Task: estimate the RPBE-D3//r2SCAN+rVV10 result for trimethyl(pyrrolidino)silane adsorbed on amorphous Al2O3 with 7.2 OH per nm² (coverage 0.90 per nm², intact) (remark: not checked against measurements; one small patch, and a learned potential made the glass; the surface is metastable, as it has a lower form; a bond of the surface opens).
Answer: adsorption energy (negative if bound) -1.18 eV

Task: estimate the optB88-vdW//rev-vdW-DF2 result for CH2CHCHCH2(ads) on Ru(10-11) (remark: the same calculation in rev-vdW-DF2 missed its lab check).
Answer: adsorption energy (negative if bound) -2.52 eV and formation energy (against CH4(g) and H2(g)) 2.18 eV

Task: estimate the ωB97M-V//r2SCAN+rVV10 result for HfCp2Me2 adsorbed on α-cristobalite SiO2(101) with 2.4 OSiMe3 and 2.4 OH per nm² (coverage 0.61 per nm², intact) (remark: not checked against measurements; one of several forms of this termination).
Answer: adsorption energy (negative if bound) -0.62 eV

Q: What does ωB97M-V//r2SCAN+rVV10 give for O3 adsorbed on aminated monoclinic HfO2(001), with 3.8 bridging NH2 and 3.8 bridging OH per nm² (coverage 0.95 per nm², intact) (remark: not checked against measurements; the surface is metastable, as it has a lower form; at best metastable, as a reacted form is lower in r2SCAN+rVV10; a bond of the surface opens)?
A: The adsorption energy (negative if bound) is -1.48 eV.

Task: estimate the HSE06-D3//r2SCAN+rVV10 result for SiH3(NiPr2) adsorbed on Si(111), with one H on each top Si atom (coverage 0.87 per nm², intact) (remark: not checked against measurements).
Answer: adsorption energy (negative if bound) -0.54 eV

Task: estimate the r2SCAN+rVV10//rev-vdW-DF2 result for CH3CN(ads) on Mo(110) (remark: the same calculation in rev-vdW-DF2 missed its lab check).
Answer: adsorption energy (negative if bound) -3.49 eV and formation energy (against CH4(g), NH3(g) and H2(g)) 0.34 eV